transition-state theory on r2SCAN+rVV10 predicts that tetrakis(tert-butoxo)hafnium adsorbed on a full inhibitor layer of ethanol (bound by EtOH → C2H5O* + ½ H2; 6.7 per nm²) on bare W(110) surface (10 Pa gas pressure, 1.48 nm² cell) (remark: not checked against measurements; with estimated vibrations) has a log10 of the equilibrium fractional coverage by the intact molecule, ignoring reactions (250 °C) of -10.3.
transition-state theory on HSE06-D3(BJ)//r2SCAN+rVV10 predicts that H2 adsorbed on a full inhibitor layer of acetylacetone (enol) (bound by Hacac + NH2* → C5H7O2* + NH3; 3.4 per nm²) on amorphous Si3N4 surface with 4.3 NH2 nm⁻² and 4.3 NH nm⁻² (10 Pa gas pressure, 1.16 nm² cell) (remark: r2SCAN+rVV10 missed its lab check on layers' densities and losses; one patch of a glass that a learned potential made; the slab has a lower form) has a log10 of the equilibrium fractional coverage by the intact molecule, ignoring reactions (250 °C) of -7.6.
transition-state theory on rev-vdW-DF2//r2SCAN+rVV10 predicts that tetrakis(tert-butoxo)hafnium adsorbed on OH-terminated amorphous Al2O3 (7.2 OH nm⁻²) (10 Pa gas pressure, 2.22 nm² cell) (remark: not checked against measurements; includes a surface proton's move; one patch of a glass that a learned potential made; the slab has a lower form) has a log10 of the equilibrium fractional coverage by the intact molecule, ignoring reactions (250 °C) of -5.3.
transition-state theory on r2SCAN+rVV10 gives tricarbonyl(cycloheptatriene)molybdenum adsorbed on a full inhibitor layer of butylphosphonic acid (bound by BuPO3H2 + OH* → PC4H10O3* + H2O; 3.4 per nm²), less one molecule per cell, on OH-terminated amorphous SiO2 (4.1 OH nm⁻²) (10 Pa gas pressure, 1.45 nm² cell) (remark: not checked against measurements; one patch of a glass that a learned potential made; the slab has a lower form; with estimated vibrations) a log10 of the equilibrium fractional coverage by the intact molecule, ignoring reactions (250 °C) of -8.7.
transition-state theory on r2SCAN+rVV10 predicts that RuO4 adsorbed on a full inhibitor layer of iodoethane (bound by EtI → C2H5* + I*; 2.7 per nm²) on bare Cu(111) surface (10 Pa gas pressure, 1.48 nm² cell) (remark: not checked against measurements; with estimated vibrations) has a log10 of the equilibrium fractional coverage by the intact molecule, ignoring reactions (250 °C) of 0.0.
transition-state theory on r2SCAN+rVV10 predicts that (2,4-dimethylpentadienyl)(ethylcyclopentadienyl)ruthenium adsorbed on a full inhibitor layer of 3-hexyne (bound by hexyne → C6H9* + ½ H2; 2.8 per nm²) on pristine (100) surface of TiN (10 Pa gas pressure, 1.78 nm² cell) (remark: not checked against measurements; with estimated vibrations) has a log10 of the equilibrium fractional coverage by the intact molecule, ignoring reactions (250 °C) of -7.6.
transition-state theory on r2SCAN+rVV10 gives tricarbonyl(trimethylenemethane)ruthenium adsorbed on a full inhibitor layer of aniline (bound by aniline → C6H6N* + ½ H2; 2.0 per nm²), less one molecule per cell, on bare Co(0001) surface (10 Pa gas pressure, 1.47 nm² cell) (remark: not checked against measurements; with estimated vibrations) a log10 of the equilibrium fractional coverage by the intact molecule, ignoring reactions (250 °C) of -7.4.
transition-state theory on r2SCAN+rVV10 gives butanoic acid adsorbed on OH-terminated amorphous HfO2 (6.7 OH nm⁻²) (10 Pa gas pressure, 1.19 nm² cell) (remark: not checked against measurements; one patch of a glass that a learned potential made) a log10 of the equilibrium fractional coverage by the intact molecule, ignoring reactions (250 °C) of -0.1.
transition-state theory on optB88-vdW//r2SCAN+rVV10 gives (cyclopentadienyl)tris(dimethylamido)hafnium adsorbed on a full inhibitor layer of thiophene (bound by thiophene → C4H4S*; 2.5 per nm²), less one molecule per cell, on bare Ru(0001) surface (10 Pa gas pressure, 1.57 nm² cell) (remark: not checked against measurements; with estimated vibrations) a log10 of the equilibrium fractional coverage by the intact molecule, ignoring reactions (250 °C) of -7.0.
transition-state theory on HSE06-D3(BJ)//r2SCAN+rVV10 predicts that tetrakis(dimethylamido)hafnium adsorbed on a full inhibitor layer of (dimethylamino)trimethylsilane (bound by SiMe3(NMe2) + H* → SiC3H9* + C2H7N; 3.4 per nm²), less one molecule per cell, on OH-terminated amorphous TiO2 (4.1 OH nm⁻²) (10 Pa gas pressure, 1.46 nm² cell) (remark: not checked against measurements; one patch of a glass that a learned potential made; with estimated vibrations) has a log10 of the equilibrium fractional coverage by the intact molecule, ignoring reactions (250 °C) of -6.8.
transition-state theory on ωB97M-V//r2SCAN+rVV10 predicts that (dimethylamino)trimethylsilane adsorbed on hydroxylated (0001) face of hexagonal La2O3 at an areal OH density of 10.0 nm⁻² (10 Pa gas pressure, 1.20 nm² cell) (remark: not checked against measurements; the slab has a lower form; the surface has many forms, and lower ones may exist) has a log10 of the equilibrium fractional coverage by the intact molecule, ignoring reactions (250 °C) of -7.1.
transition-state theory on ωB97M-V//r2SCAN+rVV10 gives MoO2Cl2 adsorbed on a full inhibitor layer of butanethiol (bound by BuSH + OH* → C4H9S* + H2O; 3.0 per nm²) on hydroxylated (-111) surface of monoclinic ZrO2, with 4.5 bridging OH groups per nm² (10 Pa gas pressure, 1.33 nm² cell) (remark: not checked against measurements; with estimated vibrations) a log10 of the equilibrium fractional coverage by the intact molecule, ignoring reactions (400 °C) of 0.0.
transition-state theory on r2SCAN+rVV10 predicts that (tert-butyl)phosphine adsorbed on (110)-oriented silicon terminated with one hydrogen per topmost surface atom (10 Pa gas pressure, 1.25 nm² cell) (remark: not checked against measurements) has a log10 of the equilibrium fractional coverage by the intact molecule, ignoring reactions (250 °C) of -9.7.
transition-state theory on optB88-vdW//r2SCAN+rVV10 predicts that HfCl4 adsorbed on a full inhibitor layer of 3-hexyne (bound by hexyne → C6H9* + H*; 2.6 per nm²), less one molecule per cell, on clean TiSi2(001) with the C54 structure (10 Pa gas pressure, 1.57 nm² cell) (remark: not checked against measurements; the slab has a lower form; with estimated vibrations) has a log10 of the equilibrium fractional coverage by the intact molecule, ignoring reactions (250 °C) of 0.0.
transition-state theory on r2SCAN+rVV10 gives CF3C2H4SH adsorbed on bare Mo(110) surface (10 Pa gas pressure, 1.12 nm² cell) a log10 of the equilibrium fractional coverage by the intact molecule, ignoring reactions (250 °C) of 0.0.